Simulation summary

compound; symmetry; system; method; remark; intrinsic resistivity at 300 K [uOhm cm]; experiment
Sc2TiNbGe2; P-4m2; -; PBEsol; -; 53.1; -
PdNi2Sn; P4/mmm; -; PBEsol; doubtful; 38.0; -
tetragonal CaGeHZn; P4/nmm; -; PBEsol; -; 17.9; -
rhombohedral Ta2V3W; R-3m; -; r2SCAN; -; 13.2; -
tetragonal HfZn3Zr4; P4/mmm; -; PBEsol; -; 45.4; -
trigonal CaIrLa; P3m1; on the lattice of SrLaIr; PBEsol; doubtful; 61.0; -
SrAgSi; I-4m2; -; PBEsol; -; 101.6; -
rhombohedral N6Ta3TiV2; R32; -; PBEsol; -; 32.1; -
hexagonal C2InSiTi4; P-6m2; -; r2SCAN; -; 22.5; -
fluorite-type cobalt disilicide; -; +2% biaxial strain in the (001) plane, other dimensions held; PBEsol; -; 10.5; unstrained CoSi2 (fluorite, Fm-3m): resistivity 15 μΩ cm (298 K, approximate)
tetragonal AlCu3; P4/mmm; -; PBEsol; -; 4.0; -
WNbC2; Amm2; on the lattice of WMoC2; r2SCAN; -; 29.3; -